| Crystal | Symmetry | Method | Result |
|---|---|---|---|
| BaPdSi | P213 | r2SCAN | ε_1 at 633 nm 6.8; imaginary part of the dielectric constant at a wavelength of 633 nm 18 |
| V2MnCo | P4/mmm | r2SCAN | elastic stiffness constant C11 350 GPa; elastic stiffness constant C12 91.1 GPa; elastic stiffness constant C13 117 GPa; elastic stiffness constant C33 337 GPa; elastic stiffness constant C44 96.3 GPa; elastic stiffness constant C66 113 GPa |